Computed values

Calculations on Nb<sub>2</sub>VMn<sub>5</sub>B<sub>2</sub> [P4/mbm, #127] with DFT-r2SCAN yield a ρλ along the worst axis of 31.3 ×10⁻¹⁶ Ω m² and a degree of spin polarization of the current of 13 %. With DFT-r2SCAN, we obtain for CoAg3Zn4 [P4/mmm] a ρλ along the worst axis of 24.1 ×10⁻¹⁶ Ω m². With DFT-r2SCAN, we obtain for V<sub>2</sub>CrGa<sub>2</sub> [C2/m, #12] a ρλ along the worst axis of 49.3 ×10⁻¹⁶ Ω m². With DFT-r2SCAN, we obtain for CoNi<sub>7</sub> [P-6m2, #187] a ρλ along the worst axis of 6.51 ×10⁻¹⁶ Ω m² and a degree of spin polarization of the current of 61 %. Calculations on Hf<sub>6</sub>NbSn<sub>2</sub> [P-62m, #189] with DFT-r2SCAN yield a ρλ along the worst axis of 52.1 ×10⁻¹⁶ Ω m². Calculations on Rh2Zn2B [P4/mbm] with DFT-r2SCAN yield a ρλ along the worst axis of 46.1 ×10⁻¹⁶ Ω m². Calculations on Ba<sub>2</sub>SrYSe<sub>4</sub> [P2/m, #10] with r²SCAN+rVV10 yield a ρλ along the worst axis of 37.8 ×10⁻¹⁶ Ω m². Calculations on MgAg<sub>6</sub>Ge [P4/mmm, #123] with DFT-r2SCAN yield a ρλ along the worst axis of 11.4 ×10⁻¹⁶ Ω m². With DFT-r2SCAN, we obtain for La<sub>2</sub>RhPt<sub>3</sub>Ga<sub>4</sub> [P-4m2, #115] a ρλ along the worst axis of 30.5 ×10⁻¹⁶ Ω m². Calculations on YMnGa<sub>4</sub> [Cmcm, #63] with DFT-r2SCAN yield a ρλ along the worst axis of 30.1 ×10⁻¹⁶ Ω m². Calculations on La<sub>3</sub>PtNTe [P2<sub>1</sub>/m, #11] with r²SCAN+rVV10 yield a ρλ along the worst axis of 219 ×10⁻¹⁶ Ω m². With r²SCAN+rVV10, we obtain for Y4N3 [R-3m] a ρλ along the worst axis of 138 ×10⁻¹⁶ Ω m². Calculations on YRuPd<sub>2</sub>Ga<sub>4</sub> [R-3m, #166] with DFT-r2SCAN yield a ρλ along the worst axis of 46.7 ×10⁻¹⁶ Ω m². With DFT-r2SCAN, we obtain for CoNi<sub>2</sub>Zn<sub>8</sub> [Immm, #71] a ρλ along the worst axis of 38.4 ×10⁻¹⁶ Ω m². Calculations on LaAgIn<sub>3</sub> [C2/m, #12] with DFT-r2SCAN yield a ρλ along the worst axis of 31.9 ×10⁻¹⁶ Ω m². With DFT-r2SCAN, we obtain for CeFeSi<sub>2</sub> [P-1, #2] a ρλ along the worst axis of 74.0 ×10⁻¹⁶ Ω m². Calculations on Fe6Rh3N [R-3m] with DFT-r2SCAN yield a ρλ along the worst axis of 31.4 ×10⁻¹⁶ Ω m² and a degree of spin polarization of the current of 74 %. With DFT-r2SCAN, we obtain for Sr<sub>4</sub>NiZn<sub>3</sub> [Pmm2, #25] a ρλ along the worst axis of 40.5 ×10⁻¹⁶ Ω m². Calculations on Pd<sub>6</sub>Ag<sub>3</sub>Ga [P2<sub>1</sub>/m, #11] with DFT-r2SCAN yield a ρλ along the worst axis of 17.9 ×10⁻¹⁶ Ω m². With DFT-r2SCAN, we obtain for AuSn<sub>2</sub> [R-3m, #166] a ρλ along the worst axis of 13.1 ×10⁻¹⁶ Ω m². Calculations on La<sub>5</sub>Si<sub>3</sub>O [I4/mcm, #140] with DFT-r2SCAN yield a ρλ along the worst axis of 70.7 ×10⁻¹⁶ Ω m² and a degree of spin polarization of the current of 17 %. Calculations on MgNb<sub>4</sub>Rh<sub>5</sub> [P4/mmm, #123] with DFT-r2SCAN yield a ρλ along the worst axis of 9.91 ×10⁻¹⁶ Ω m². Calculations on CaLa2GaN [P4/mmm] with r²SCAN+rVV10 yield a ρλ along the worst axis of 49.4 ×10⁻¹⁶ Ω m². Calculations on Ag<sub>6</sub>ZnSb [P-1, #2] with DFT-r2SCAN yield a ρλ along the worst axis of 24.1 ×10⁻¹⁶ Ω m².